First-principles data

H-passivated Si(100)-2×1 surface made up of H–Si–Si–H dimers, band of the Si-H stretch of SiH bonded to three Si (one mode per cell) at the reacting site before the step Si-H* + HfCl4 → Si-HfCl3* + HCl, 1.2 nm² supercell
functional: rev-vdW-DF2
harmonic normal-mode frequency: 2081 cm⁻¹

Pt(111), with a quarter layer of O in fcc hollows (2×2), band of the symmetric Pt-O stretch of O bonded to three Pt (4 modes per cell), 1.1 nm² supercell
functional: PBEsol
remark: such values missed their lab check in r2SCAN+rVV10
intensity-weighted harmonic frequency ΣI_iω_i/ΣI_i: 493 cm⁻¹

gaseous RhF(OH)⁺, triplet, cation of: fluoro(hydroxo)rhodium
functional: ωB97X-D3(BJ)
harmonic frequency 1 of 6 (lowest to highest): 179 cm⁻¹
harmonic frequency 2 of 6 (lowest to highest): 199 cm⁻¹
harmonic frequency 3 of 6 (lowest to highest): 614 cm⁻¹
harmonic frequency 4 of 6 (lowest to highest): 773 cm⁻¹
harmonic frequency 5 of 6 (lowest to highest): 825 cm⁻¹
harmonic frequency 6 of 6 (lowest to highest): 3727 cm⁻¹

α-cristobalite SiO2(101) slab bearing 4.9 single silanols (≡Si-OH) per square nanometer of surface, band of the Hf-Cl stretch of Cl bonded to Hf (one mode per cell) at the reacting site after the step O-HfCl3* + H2O → O-HfCl2(OH)* + HCl (earlier: HfCl4 binds at O-H and loses Cl as HCl), 1.6 nm² supercell
functional: rev-vdW-DF2
remark: such values missed their lab check in r2SCAN+rVV10; the product may have lower forms; less sure, as it couples to atoms that were held
harmonic normal-mode frequency: 363 cm⁻¹

bixbyite indium(III) oxide, Ge(In)-N(O) associate, charge 0, C1 symmetry, local vibrational mode: the only one
functional: HSE06 at r2SCAN's lattice
remark: its lab check passed, but had no case like this
mode frequency (harmonic): 713 cm⁻¹

ordered Hf0.5Zr0.5O2 (Pc, no. 7), Sc(Hf)-H(i) associate, polar orthorhombic phase, Hf and Zr in alternate (001) planes, charge 0, C1 symmetry, local vibrational mode: the 3rd highest of 3, a bend or wag of H across its bond to O
functional: r²SCAN
remark: may lie within the host's longitudinal optical band
mode frequency (harmonic): 799 cm⁻¹
harmonic wavenumber after ¹⁶O → ¹⁸O isotopic substitution of one oxygen atom 0.97 Å from the defect's hydrogen: 796 cm⁻¹

H-covered In0.5Ga0.5P(001)-2×2, band of the rock of PH2 bonded to P (one mode per cell) at the reacting site after the step PH3(g) + H* → PH2* + H2(g) (at a surface P atom; with one H on each dimer), 1.3 nm² supercell
functional: PBEsol
remark: the product may have lower forms
harmonic normal-mode frequency: 708 cm⁻¹

cubic Y2O3 (Ia-3), Si on Y's site, charge -1, C1 symmetry, local vibrational mode: the highest of 3
functional: r²SCAN
remark: its lab check passed, but had no case like this
mode frequency (harmonic): 759 cm⁻¹
harmonic LVM frequency ω with ³⁰Si instead of ²⁸Si as the defect Si atom: 750 cm⁻¹

gaseous AlH2⁺, singlet, cation of: aluminium dihydride
functional: ωB97X-D3(BJ)
harmonic frequency 1 of 4 (lowest to highest): 568 cm⁻¹
harmonic frequency 2 of 4 (lowest to highest): 568 cm⁻¹
harmonic frequency 3 of 4 (lowest to highest): 2061 cm⁻¹
harmonic frequency 4 of 4 (lowest to highest): 2145 cm⁻¹

gallium(III) nitride, N(i), charge +2, C1 but nearly Cs symmetry, local vibrational mode: the highest of 3, mainly a stretch of N-N
functional: PBEsol at r2SCAN's lattice
mode frequency (harmonic): 1729 cm⁻¹

gaseous TaOF, name: fluorooxotantalum
functional: ωB97X-D3(BJ)
harmonic frequency 1 of 3 (lowest to highest): 214 cm⁻¹
harmonic frequency 2 of 3 (lowest to highest): 681 cm⁻¹
harmonic frequency 3 of 3 (lowest to highest): 1056 cm⁻¹

β-silicon nitride, Ti(Si)-H(i) associate, charge -1, Cs symmetry, local vibrational mode: the 6th highest of 8, mostly of atoms other than the defect's H, in a phonon gap
functional: r²SCAN
remark: its lab check passed, but had no case like this
mode frequency (harmonic): 801 cm⁻¹
harmonic wavenumber after ¹⁴N → ¹⁵N isotope substitution at an N site 2.12 Å from the defect H atom: 790 cm⁻¹

α-aluminum oxide, C(O)-La(Al) associate, charge 0, C1 symmetry, local vibrational mode: the highest of 2
functional: RPBE at r2SCAN's lattice
remark: its lab check passed, but had no case like this
mode frequency (harmonic): 988 cm⁻¹

adsorbate-free Mo(110), band of the skeletal bend at S bonded to C and three Mo (mixed with the Mo-S stretch of S bonded to C and three Mo; skeletal bend at Mo bonded to 10 Mo and S; one mode per cell) at the reacting site after the step EtSH → SEt* + H* (EtSH dissociates at a bond to H), 1.1 nm² supercell
functional: PBEsol
remark: such values missed their lab check in r2SCAN+rVV10; the product may have lower forms
harmonic normal-mode frequency: 382 cm⁻¹

gaseous PbS2, name: lead disulfide
functional: ωB97X-D3(BJ)
harmonic frequency 1 of 4 (lowest to highest): 98 cm⁻¹
harmonic frequency 2 of 4 (lowest to highest): 98 cm⁻¹
harmonic frequency 3 of 4 (lowest to highest): 441 cm⁻¹
harmonic frequency 4 of 4 (lowest to highest): 507 cm⁻¹

gaseous ZnI2⁻, doublet, anion of: zinc diiodide
functional: ωB97X-D3(BJ)
harmonic frequency 1 of 3 (lowest to highest): 49 cm⁻¹
harmonic frequency 2 of 3 (lowest to highest): 164 cm⁻¹
harmonic frequency 3 of 3 (lowest to highest): 204 cm⁻¹

h-BN (P63/mmc), vacancy of B next to interstitial H, at the measured lattice, charge -1, C2v symmetry, local vibrational mode: the only one, mainly a stretch of N-H
functional: HSE06
mode frequency (harmonic): 3291 cm⁻¹

OH-covered monoclinic HfO2(-111) (2.3 terminal OH nm⁻², 2.3 bridging OH nm⁻²), band of the bend of NH bonded to C and Hf (mixed with the skeletal bend at OH bonded to two Hf; the lower in wavenumber of 2 such; one mode per cell) at the reacting site after the step OH* + aniline → NHPh* + H2O, 1.3 nm² supercell
functional: r2SCAN+rVV10
remark: such values missed their lab check in r2SCAN+rVV10; the product may have lower forms; less sure, as it couples to atoms that were held
harmonic normal-mode frequency: 456 cm⁻¹

hexagonal lanthana (P-3m1, no. 164), Ge(La)-N(O) associate, charge +2, at a 4-fold site of O, C1 symmetry, further mode above the host's phonon bands: the only one, largest on an O with 1 Ge, 3 La, 5 O and 1 N as neighbours
functional: r²SCAN
remark: further local modes may be missing
mode frequency (harmonic): 706 cm⁻¹

clean Si0.5Ge0.5(001)-2×1, band of the bend of SiH bonded to two Cl and Si (the lower in wavenumber of 2 such; one mode per cell) at the reacting site after the step SiH2Cl2(g) → SiHCl2* + H* (at the two atoms of one dimer (bare Si and bare Si)), 2.5 nm² supercell
functional: rev-vdW-DF2
remark: the product may have lower forms
harmonic normal-mode frequency: 711 cm⁻¹

zinc(II) oxide, S(O)-H(i) associate, charge +1, Cs symmetry, local vibrational mode: the highest of 4 found about its light atoms, mainly a stretch of O-H
functional: PBEsol at r2SCAN's lattice
remark: further local modes may be missing
mode frequency (harmonic): 3292 cm⁻¹

gallium(III) arsenide, As(Ga)-Be(Ga) associate, charge -1, Cs symmetry, local vibrational mode: the highest of 3
functional: PBEsol at r2SCAN's lattice
harmonic frequency calculated in the 64-atom host supercell with one k-point: 475 cm⁻¹

adsorbate-free Ru(0001), band of the antisymmetric N-H stretch of NH2 bonded to two Ru (one mode per cell) at the reacting site after the step NH3 → NH2* + H* (NH3 dissociates at a bond to H), 1.0 nm² supercell
functional: PBEsol
remark: such values missed their lab check in r2SCAN+rVV10; the product may have lower forms
harmonic normal-mode frequency: 3410 cm⁻¹

gaseous BF2Cl, name: chlorodifluoroborane
functional: ωB97X-D3(BJ)
harmonic frequency 1 of 6 (lowest to highest): 341 cm⁻¹
harmonic frequency 2 of 6 (lowest to highest): 422 cm⁻¹
harmonic frequency 3 of 6 (lowest to highest): 604 cm⁻¹
harmonic frequency 4 of 6 (lowest to highest): 700 cm⁻¹
harmonic frequency 5 of 6 (lowest to highest): 1256 cm⁻¹
harmonic frequency 6 of 6 (lowest to highest): 1444 cm⁻¹